Simulation summary

We ran PBE on I (Pm-3m) and found that its D_calc is 5.08 g/cm^3, its formation energy with respect to competing phases is 321 meV per atom, its crystal binding energy relative to isolated atoms is 0.99 eV per atom and its electronic DOS g(E_F) is 1.35 per eV per atom. Experimentally, I (Cmce) has a density of 5 g/cm³ and a cohesive energy of 1.11 eV per atom (0 K).
We ran r²SCAN on MnU2N2 (I4/mmm) and found that its D_calc is 12.24 g/cm^3, its crystal binding energy relative to isolated atoms is 5.92 eV per atom and its electronic DOS g(E_F) is 0.783 per eV per atom.
We ran r2SCAN+rVV10 on TlAg2AuS2 (C2/m) and found that its D_calc is 8.34 g/cm^3, its formation energy with respect to competing phases is 43 meV per atom and its crystal binding energy relative to isolated atoms is 3.29 eV per atom.
When KV2O4 (P21/m) is calculated with r2SCAN+U, the D_calc is 3.58 g/cm^3 and the formation energy with respect to competing phases is 28 meV per atom.
We ran r2SCAN+U on MgMnAlO4 (Imma) and found that its D_calc is 3.98 g/cm^3 and its formation energy with respect to competing phases is 28 meV per atom.
We ran r2SCAN+rVV10 on RbLu2ScO5 (C2/m) and found that its D_calc is 6.74 g/cm^3, its formation energy with respect to competing phases is 58 meV per atom and its crystal binding energy relative to isolated atoms is 6.62 eV per atom.
When CaBe(CO3)2 (C2221) is calculated with r²SCAN, the D_calc is 2.14 g/cm^3, the formation energy with respect to competing phases is 28 meV per atom and the crystal binding energy relative to isolated atoms is 6.03 eV per atom.
We ran r²SCAN on ThNi3Ir2 (Cmmm) and found that its D_calc is 14.45 g/cm^3, its crystal binding energy relative to isolated atoms is 6.21 eV per atom and its electronic DOS g(E_F) is 0.798 per eV per atom.
We ran r²SCAN on Co3MnS4 (Pm) and found that its D_calc is 3.97 g/cm^3, its formation energy with respect to competing phases is 34 meV per atom and its crystal binding energy relative to isolated atoms is 4.28 eV per atom.
When BaFe4S7 (Cm) is calculated with r²SCAN, the D_calc is 3.61 g/cm^3 and the crystal binding energy relative to isolated atoms is 4.29 eV per atom.
When Eu2Hf2O5S2 (I4/mmm) is calculated with r²SCAN, the D_calc is 7.14 g/cm^3, the formation energy with respect to competing phases is 50 meV per atom, the crystal binding energy relative to isolated atoms is 6.53 eV per atom and the electronic DOS g(E_F) is 0.42 per eV per atom.
We ran r²SCAN on K3Al2F9 (R3m) and found that its D_calc is 2.86 g/cm^3, its formation energy with respect to competing phases is 22 meV per atom and its crystal binding energy relative to isolated atoms is 4.82 eV per atom.
When Pd3Bi (P63/mmc) is calculated with r²SCAN, the D_calc is 12.69 g/cm^3, the formation energy with respect to competing phases is 28 meV per atom, the crystal binding energy relative to isolated atoms is 3.86 eV per atom and the electronic DOS g(E_F) is 0.67 per eV per atom.
When Mn4Co2NiPd (P4/mmm) is calculated with r²SCAN, the D_calc is 8.22 g/cm^3, the crystal binding energy relative to isolated atoms is 4.12 eV per atom and the electronic DOS g(E_F) is 0.41 per eV per atom.
When PbPd2O4 (I41/a) is calculated with PBE, the D_calc is 8.91 g/cm^3, the formation energy with respect to competing phases is -60 meV per atom, the crystal binding energy relative to isolated atoms is 3.94 eV per atom and the electronic DOS g(E_F) is 0.53 per eV per atom.
When LiCu3TiS4 (P-43m) is calculated with r²SCAN, the D_calc is 3.78 g/cm^3, the formation energy with respect to competing phases is -38 meV per atom and the crystal binding energy relative to isolated atoms is 4.28 eV per atom.
When LiRuO3 (R-3) is calculated with r²SCAN, the D_calc is 5.36 g/cm^3 and the crystal binding energy relative to isolated atoms is 4.74 eV per atom.
We ran r2SCAN+rVV10 on MgAl2H8 (P2) and found that its D_calc is 1.44 g/cm^3, its formation energy with respect to competing phases is 41 meV per atom and its crystal binding energy relative to isolated atoms is 2.64 eV per atom. As measured, MgAl2H8 (P-3m1) has a density of 1.1 g/cm³.
When layered perovskite K2MgF4 is calculated with r2SCAN+rVV10, the D_calc is 2.93 g/cm^3, the formation energy with respect to competing phases is -1 meV per atom and the crystal binding energy relative to isolated atoms is 4.47 eV per atom. When it is measured, the density is 2.88 g/cm³ (pycnometry).
We ran r²SCAN on BaAu4Al4 (I4/m) (no spin) and found that its D_calc is 8.98 g/cm^3, its crystal binding energy relative to isolated atoms is 3.83 eV per atom and its electronic DOS g(E_F) is 0.297 per eV per atom.
We ran r²SCAN on EuPdBi (P63mc) and found that its D_calc is 10.12 g/cm^3, its formation energy with respect to competing phases is 37 meV per atom, its crystal binding energy relative to isolated atoms is 3.69 eV per atom and its electronic DOS g(E_F) is 1.12 per eV per atom.
When CoSiN2 (Pna21) is calculated with r²SCAN, the D_calc is 4.70 g/cm^3, the formation energy with respect to competing phases is 44 meV per atom and the crystal binding energy relative to isolated atoms is 5.45 eV per atom.
We ran r²SCAN on BaSi6ON8 (Imm2) and found that its D_calc is 3.77 g/cm^3, its formation energy with respect to competing phases is -9 meV per atom and its crystal binding energy relative to isolated atoms is 5.99 eV per atom.
We ran r²SCAN on coulsonite (FeV2O4) and found that its D_calc is 5.01 g/cm^3 and its formation energy with respect to competing phases is 1 meV per atom. In the lab, FeV2O4 (Fd-3m) shows a density of 4.89 g/cm³ (spinel, X-ray density).